{"formula": "In2YKCl6", "sg": "R3, No. 146", "case": "R3 atomic arrangement with 70% mixed pairs", "xc": "HSE06", "remark": "doubtful: it relaxed to a cell whose proportions differ from the given one's by over 8%", "total energy with respect to the R3 configuration with 100% unlike-atom pairs [meV/atom]": 2.772}
{"formula": "ordered NaMg0.5Hg0.5F3", "sg": "R3, No. 146", "case": "R3 atomic arrangement with 50% mixed pairs", "xc": "HSE06", "total energy with respect to the R3 configuration with 100% unlike-atom pairs [meV/atom]": 6.106}
{"formula": "Bi2ScKO6", "sg": "R3, No. 146", "case": "R3 atomic arrangement with 50% mixed pairs", "xc": "SevenNet-l3i5 (machine-learned potential)", "total energy with respect to the R3 configuration with 100% unlike-atom pairs [meV/atom]": 3.864}
{"formula": "BiSc2LiO6", "sg": "R3, No. 146", "case": "R3 atomic arrangement with 75% mixed pairs", "xc": "RPA@r2SCAN", "total energy with respect to the R3 configuration with 100% unlike-atom pairs [meV/atom]": -14.35}
{"formula": "NbLu2NaO6", "sg": "R3, No. 146", "case": "R3 atomic arrangement with 75% mixed pairs", "xc": "MS-B86bl", "remark": "doubtful: it includes the strain energy of another functional's geometry", "total energy with respect to the R3 configuration with 100% unlike-atom pairs [meV/atom]": -11.62}
{"formula": "FeBi2PbO6", "sg": "R3", "case": "R3 order with 29% unlike pairs", "xc": "HSE06", "remark": "doubtful: it includes the strain energy of another functional's geometry", "total energy with respect to the R3 configuration with 100% unlike-atom pairs [meV/atom]": 0.847}